First-principles data

Q: What does r2SCAN meta-GGA give for an Al-for-As substitution in La4BiAs2 in No. 11 (1/8 substitution)?
A: The density of states within about 0.4 eV of the Fermi level is 0.756 states/eV per atom.